DFT results

r2SCAN+rVV10 gives a surface Ir atom (bonded to 9 Ir, and to Cl of the adsorbate; 1.2 Å below the adsorbate-free surface's top heavy atom; one of 2 alike) beside intact adsorbed SiHCl3 on Ir(111) with one fcc-bound O atom per four top-layer Ir atoms (2×2 periodicity) (θ = 0.98 nm⁻²) (remark: partly dissociated, with a bond stretched by over 18%; at best metastable, as a reacted form is lower) a shortest bond length Ir-Ir of 2.69 Å, a longest bond length Ir-Ir of 2.75 Å and a bond length Ir-Cl (to the adsorbate) of 2.40 Å.